Calculated properties

Within binary-encounter-Bethe (BEB) theory on Hartree-Fock orbitals with an ωB97M-V threshold, gaseous ClO3F (name: fluorotrioxochlorine) (remark: not checked against measurements) is found to have a maximum total electron-impact ionization cross section of 6.41 Å² and a position of the maximum in the electron ionisation cross-section of 114 eV.
Within binary-encounter-Bethe (BEB) theory on Hartree-Fock orbitals with an ωB97M-V threshold, gaseous GeH2F2 (name: difluorogermane) is found to have a maximum total electron-impact ionization cross section of 5.19 Å².
gaseous AlCl(NEtMe) (name: chloro(ethylmethylamido)aluminium) was studied in binary-encounter-Bethe (BEB) theory on Hartree-Fock orbitals with an ωB97M-V threshold (remark: not checked against measurements), where its maximum total electron-impact ionization cross section equals 16.3 Å² and its position of the maximum in the electron ionisation cross-section equals 70 eV.
Within binary-encounter-Bethe (BEB) theory on Hartree-Fock orbitals with an ωB97M-V threshold, gaseous TeS2 (name: tellurium disulfide) (remark: not checked against measurements) is found to have a maximum total electron-impact ionization cross section of 11.9 Å² and a position of the maximum in the electron ionisation cross-section of 58 eV.
gaseous MgEtCl (name: chloro(ethyl)magnesium) was studied in binary-encounter-Bethe (BEB) theory on Hartree-Fock orbitals with an ωB97M-V threshold (remark: not checked against measurements), where its maximum total electron-impact ionization cross section equals 11.8 Å² and its position of the maximum in the electron ionisation cross-section equals 66 eV.
gaseous PH2(NH2) (name: aminophosphine) was studied in binary-encounter-Bethe (BEB) theory on Hartree-Fock orbitals with an ωB97M-V threshold (remark: not checked against measurements), where its maximum total electron-impact ionization cross section equals 6.83 Å² and its position of the maximum in the electron ionisation cross-section equals 68 eV.
Within binary-encounter-Bethe (BEB) theory on Hartree-Fock orbitals with an ωB97M-V threshold, gaseous AlCl2(NH2) (name: amidodichloroaluminium) (remark: not checked against measurements) is found to have a maximum total electron-impact ionization cross section of 11.1 Å² and a position of the maximum in the electron ionisation cross-section of 71 eV.
gaseous TaFCl4 (name: tetrachlorofluorotantalum) was studied in binary-encounter-Bethe (BEB) theory on Hartree-Fock orbitals with an ωB97M-V threshold (remark: not checked against measurements; Hartree-Fock's electronic state may differ from DFT's), where its maximum total electron-impact ionization cross section equals 15.8 Å² and its position of the maximum in the electron ionisation cross-section equals 78 eV.
Within binary-encounter-Bethe (BEB) theory on Hartree-Fock orbitals with an ωB97M-V threshold, gaseous Ir(MeCp)(CO) (name: carbonyl(methylcyclopentadienyl)iridium) (remark: not checked against measurements; Hartree-Fock's electronic state may differ from DFT's; a ground state's spin is unsure) is found to have a maximum total electron-impact ionization cross section of 21.3 Å² and a position of the maximum in the electron ionisation cross-section of 78 eV.
gaseous SnCl3(OSiMe3) (name: trichloro(trimethylsiloxo)tin) was studied in binary-encounter-Bethe (BEB) theory on Hartree-Fock orbitals with an ωB97M-V threshold (remark: not checked against measurements), where its maximum total electron-impact ionization cross section equals 24.1 Å² and its position of the maximum in the electron ionisation cross-section equals 74 eV.
gaseous SnOBr (name: bromooxotin) was studied in binary-encounter-Bethe (BEB) theory on Hartree-Fock orbitals with an ωB97M-V threshold (remark: not checked against measurements), where its maximum total electron-impact ionization cross section equals 8.93 Å² and its position of the maximum in the electron ionisation cross-section equals 64 eV.
Within binary-encounter-Bethe (BEB) theory on Hartree-Fock orbitals with an ωB97M-V threshold, gaseous GeF4(NHMe2) (name: (dimethylamine)tetrafluorogermanium) (remark: not checked against measurements) is found to have a maximum total electron-impact ionization cross section of 12.9 Å² and a position of the maximum in the electron ionisation cross-section of 102 eV.
gaseous GaMe(OH)2 (name: dihydroxo(methyl)gallium) was studied in binary-encounter-Bethe (BEB) theory on Hartree-Fock orbitals with an ωB97M-V threshold (remark: not checked against measurements), where its maximum total electron-impact ionization cross section equals 8.98 Å² and its position of the maximum in the electron ionisation cross-section equals 90 eV.
Within binary-encounter-Bethe (BEB) theory on Hartree-Fock orbitals with an ωB97M-V threshold, gaseous LaCl3(NCMe) (name: (acetonitrile)trichlorolanthanum) (remark: not checked against measurements; Hartree-Fock's electronic state may differ from DFT's) is found to have a maximum total electron-impact ionization cross section of 20.6 Å² and a position of the maximum in the electron ionisation cross-section of 70 eV.
gaseous Ir(acac)(C2H4) (name: (acetylacetonato)(ethylene)iridium) was studied in binary-encounter-Bethe (BEB) theory on Hartree-Fock orbitals with an ωB97M-V threshold (remark: not checked against measurements; Hartree-Fock's electronic state may differ from DFT's), where its maximum total electron-impact ionization cross section equals 26.2 Å² and its position of the maximum in the electron ionisation cross-section equals 78 eV.
gaseous Ir(NO) (name: nitrosyliridium) was studied in binary-encounter-Bethe (BEB) theory on Hartree-Fock orbitals with an ωB97M-V threshold (remark: not checked against measurements; its ionization threshold is unsure; Hartree-Fock's electronic state may differ from DFT's), where its maximum total electron-impact ionization cross section equals 9.88 Å² and its position of the maximum in the electron ionisation cross-section equals 75 eV.